DFT results

Crystal & Space group & Case & Theory & Distance from the K atom to its nearest neighbour, As (charge +1) [Å] & Displacement of the K atom from the lattice site (charge +1) [Å] & Distance from the K atom to its nearest neighbour, As (charge 0) [Å] & Displacement of the K atom from the lattice site (charge 0) [Å] & Distance from the K atom to its nearest neighbour, As (charge -1) [Å] & Displacement of the K atom from the lattice site (charge -1) [Å] \\
\hline
ordered In$_{0.75}$Al$_{0.25}$As & P-43m & K$_{Al}$, ordered alloy & r²SCAN+rVV10 & 3.11 & 1.21 & 2.98 & 1.08 & 2.89 & 0.90 \\